AgNi₂VS₄ (space group P-42m, #111), +2.4% [110] uniaxial strain, lateral dimensions fixed by PBEsol+DMFT => largest screened d-shell local moment in the paramagnetic phase 0.474 Bohr magnetons, largest instantaneous d-electron local moment 1.763 Bohr magnetons, mass enhancement m*/m 2.050
Nb₃W₅ (space group Im-3m, #229), lattice parameters set to V₃W₅ values by PBEsol+DMFT => largest screened d-shell local moment in the paramagnetic phase 0.083 Bohr magnetons, largest instantaneous d-electron local moment 1.691 Bohr magnetons, mass enhancement m*/m 1.020
Ti₃Si₅ (space group P-62m, #189) by PBEsol+DMFT => largest screened d-shell local moment in the paramagnetic phase 0.115 Bohr magnetons, largest instantaneous d-electron local moment 1.660 Bohr magnetons, mass enhancement m*/m 1.127
Fe₂CoGe (space group P4/mmm, #123) by PBEsol+DMFT => largest screened d-shell local moment in the paramagnetic phase 1.955 Bohr magnetons, largest instantaneous d-electron local moment 2.402 Bohr magnetons
BaFe₂C₂ (space group I4/mmm, #139), -3% biaxial strain parallel to (001) by PBEsol+DMFT => largest screened d-shell local moment in the paramagnetic phase 0.271 Bohr magnetons, largest instantaneous d-electron local moment 1.702 Bohr magnetons, mass enhancement m*/m 1.321
IrRuGe (space group P-62m, #189) by PBEsol+DMFT => largest screened d-shell local moment in the paramagnetic phase 0.278 Bohr magnetons, largest instantaneous d-electron local moment 1.542 Bohr magnetons, mass enhancement m*/m 1.228
CsCl-type CoSi, +0.5% uniaxial strain parallel to [001] by PBEsol+DMFT => largest screened d-shell local moment in the paramagnetic phase 0.261 Bohr magnetons, largest instantaneous d-electron local moment 1.312 Bohr magnetons, mass enhancement m*/m 1.456
HfMnAu₄ (space group C2/m, #12), strained +4.5% in shear between [010] and [100] by PBEsol+DMFT => largest screened d-shell local moment in the paramagnetic phase 3.934 Bohr magnetons, largest instantaneous d-electron local moment 4.016 Bohr magnetons
SrPdPt₂O₆ (space group Cmmm, #65), +4.5% biaxial (100) strain at constant perpendicular cell length by PBEsol+DMFT => largest screened d-shell local moment in the paramagnetic phase 0.016 Bohr magnetons, largest instantaneous d-electron local moment 0.857 Bohr magnetons
η-Mn₃N₂, +1.5% biaxial strain parallel to (001) by PBEsol+DMFT => largest screened d-shell local moment in the paramagnetic phase 4.299 Bohr magnetons, largest instantaneous d-electron local moment 4.388 Bohr magnetons
BaMn2Sb2 (space group I4/mmm), +2% uniaxial strain along [100] by PBEsol+DMFT (remark: not the ground state) => largest screened d-shell local moment in the paramagnetic phase 3.551 Bohr magnetons, largest instantaneous d-electron local moment 3.680 Bohr magnetons
Y₂PdAg (space group P4/mmm, #123) by PBEsol+DMFT => largest screened d-shell local moment in the paramagnetic phase 0.006 Bohr magnetons, largest instantaneous d-electron local moment 0.746 Bohr magnetons, mass enhancement m*/m 1.004
BaVNiP₂ (space group I-4m2, #119), +1.6% biaxial (110) strain at constant perpendicular cell length by PBEsol+DMFT => largest screened d-shell local moment in the paramagnetic phase 0.793 Bohr magnetons, largest instantaneous d-electron local moment 2.005 Bohr magnetons, mass enhancement m*/m 1.737
MnFe₂Al₃ (space group Cmmm, #65) by PBEsol+DMFT => largest screened d-shell local moment in the paramagnetic phase 2.650 Bohr magnetons, largest instantaneous d-electron local moment 3.006 Bohr magnetons
Mo2Ru (space group P4/mmm) by PBEsol+DMFT => largest screened d-shell local moment in the paramagnetic phase 0.224 Bohr magnetons, largest instantaneous d-electron local moment 1.783 Bohr magnetons, mass enhancement m*/m 1.224
L12 TaCo₃, -0.75% biaxial strain parallel to (001) by PBEsol+DMFT => largest screened d-shell local moment in the paramagnetic phase 0.221 Bohr magnetons, largest instantaneous d-electron local moment 1.437 Bohr magnetons, mass enhancement m*/m 1.469